| compound | space group | case | theory | remark | result |
|---|---|---|---|---|---|
| TiGeO₄ | I-4m2 | (1,1) superlattice | PBEsol | doubtful: two programs disagree under PBEsol | isotropic average of the lattice thermal conductivity tensor at room temperature 20.04 W/(m·K); phonon thermal conductivity along the c-axis at room temperature 14.96 W/(m·K); average lattice thermal conductivity of the isotopically pure crystal at room temperature 20.37 W/(m·K) |
| AgMg₂AlS₄ | I-42m | - | r2SCAN | doubtful | isotropic average of the lattice thermal conductivity tensor at room temperature 3.863 W/(m·K); in-plane (⊥ c) lattice thermal conductivity at room temperature 3.781 W/(m·K); average lattice thermal conductivity of the isotopically pure crystal at room temperature 3.904 W/(m·K) |
| ordered Mg₀.₇₅Zn₀.₂₅Se | R-3m | under an applied pressure of 2.5 GPa | r2SCAN | - | isotropic average of the lattice thermal conductivity tensor at room temperature 1.973 W/(m·K); in-plane (⊥ c) lattice thermal conductivity at room temperature 2.012 W/(m·K); phonon thermal conductivity along the c-axis at room temperature 1.894 W/(m·K); average lattice thermal conductivity of the isotopically pure crystal at room temperature 1.997 W/(m·K) |
| ordered Ba₀.₅Sr₀.₅O | Pbcm | (2,2) superlattice | PET-OMAD-S (machine-learned potential) | - | isotropic average of the lattice thermal conductivity tensor at room temperature 2.973 W/(m·K); average lattice thermal conductivity of the isotopically pure crystal at room temperature 2.978 W/(m·K) |